DFT results

[optB88-vdW] ScInN2 [P3m1]: elastic constant C33 = 164.9 GPa, elastic constant C44 = 45.50 GPa
[r²SCAN] Cd2HgS2Se [P3m1]: elastic constant C33 = 88.53 GPa, elastic constant C44 = 13.42 GPa, Poisson's ratio (Hill average) = 0.374, longitudinal speed of sound in a polycrystal = 3.637 km/s, transverse speed of sound in a polycrystal = 1.630 km/s, elastic Debye temperature = 182.9 K
[r2SCAN+rVV10] scheelite-type PbWO4 [I4_1/a]: elastic constant C33 = 104.0 GPa, elastic constant C44 = 27.18 GPa, Poisson's ratio (Hill average) = 0.345, longitudinal speed of sound in a polycrystal = 3.717 km/s, transverse speed of sound in a polycrystal = 1.806 km/s, elastic Debye temperature = 246.2 K
[PBEsol] Sn2PbSi [P-4m2]: elastic constant C33 = 65.56 GPa, elastic constant C44 = 25.88 GPa, Poisson's ratio (Hill average) = 0.300, longitudinal speed of sound in a polycrystal = 3.427 km/s, transverse speed of sound in a polycrystal = 1.833 km/s, elastic Debye temperature = 191.9 K
[PBE] wurtzite MgTe [P6_3mc]: elastic constant C33 = 55.96 GPa, elastic constant C44 = 10.65 GPa, Poisson's ratio (Hill average) = 0.342, longitudinal speed of sound in a polycrystal = 3.707 km/s, transverse speed of sound in a polycrystal = 1.817 km/s, elastic Debye temperature = 186.7 K
[PW91] In2AlP2Sb [I-4m2]: elastic constant C33 = 78.66 GPa, elastic constant C44 = 34.29 GPa, Poisson's ratio (Hill average) = 0.283, Vickers hardness (empirical estimate) = 4.325 GPa, longitudinal speed of sound in a polycrystal = 4.621 km/s, transverse speed of sound in a polycrystal = 2.542 km/s
[PBEsol] alpha-Ge3N4: elastic constant C33 = 320.4 GPa, elastic constant C44 = 84.41 GPa
[PBEsol] Cd5HgS5Se [P31m]: elastic constant C33 = 92.99 GPa, elastic constant C44 = 14.27 GPa, Poisson's ratio (Hill average) = 0.372, longitudinal speed of sound in a polycrystal = 3.861 km/s, transverse speed of sound in a polycrystal = 1.745 km/s, elastic Debye temperature = 199.4 K